compound & space group & system & theory & result \\
\hline
trigonal antimony telluride & P-3m1, #164 & uniaxially strained by +1% along [1-100] & GW (G₀W₀@r²SCAN) & theoretical Eg^dir 0.603 eV \\
orthorhombic ordered Cu2Cd0.5Hg0.5Cl4 & Amm2, #38 & - & GFN1-xTB (tight binding) & Hill-averaged shear modulus GH 5.81 GPa; Young's modulus (Voigt–Reuss–Hill average) 15.56 GPa; Hill-averaged Poisson ratio 0.339; polycrystalline longitudinal elastic wave velocity vl 2.405 km/s; transverse acoustic velocity vT in polycrystalline form 1.188 km/s \\
CsMnCl3 & Pm-3m & +3% biaxial strain in the (001) plane & PBE0 & net magnetization 0.00 Bohr magnetons per atom \\
tetragonal UWN4 & P4/mmm, #123 & (001) in-plane biaxial strain of +1.5% & HSE06 & density of states within about 0.2 eV of the Fermi energy 0.137 states/eV per atom; strain energy 11.19 meV/atom; average in-plane normal stress (+ tensile, − compressive) 10.94 GPa \\